Calculated properties

With HSE06, we obtain for Ag₂Ga₂SSe₃ [C2, #5] a calculated band gap of 1.65 eV. Calculations on Nb₆NiGa [Pm3̄, #200] with HSE06 yield a calculated band gap of 0.00 eV. Calculations on GaAl₄PSb₄ [R3m, #160] with HSE06 yield a calculated band gap of 0.78 eV. With evGW0@r2SCAN, we obtain for In₃GaP₃As [Amm2, #38] (biaxial ε∥ = +3%, (001) plane) a calculated band gap of 0.95 eV. Calculations on pyroxene-type BiGaO₃ (-1.2% [001] uniaxial strain) with DD-r2SCANH yield a calculated band gap of 3.79 eV. Calculations on V6ZnSb [Pm-3] with SOGGA11 yield a calculated band gap of 0.00 eV. Calculations on InAl₂P₂As [I4̄m2, #119] with PBEsol+D3(BJ) yield a calculated band gap of 1.37 eV. Calculations on Pd2MgCu3 [P4/mmm] with r2SCAN+SOC yield a calculated band gap of 0.00 eV. Calculations on Ta2Mo3 [Fmmm] with HSEsol yield a calculated band gap of 0.00 eV. With r2SCAN, we obtain for Lu₂TeSeH₂ [P6̄m2, #187] (superlattice with a 2 + 2 repeat) a calculated band gap of 1.77 eV. With B1WC, we obtain for AgH₄MoNSe₄ [I4̄, #82] a calculated band gap of 1.74 eV. Calculations on Sc4Se3STe2 [C2] with vdW-DF3-opt1 yield a calculated band gap of 0.48 eV.